First-principles data

When a gallium–arsenic divacancy in GaAs (charge +1, spin 1/2, about Cs symmetry, nucleus: As with 4 Ga at 2.45 to 2.47 Å, 4.08 Å from the atom with the most spin, mean of 2 alike) is calculated with r2SCAN on HSE06 geometries (remark: sensitive to the k-mesh; the isotropic part lacks core polarization; in a test radical the isotropic part was over 25% off the all-electron value), the ⁷⁵As isotropic hyperfine coupling constant a_iso is 19.4 MHz and the ⁷⁵As dipolar hyperfine coupling A_dip (A∥ = A_iso + 2A_dip) is 18.4 MHz.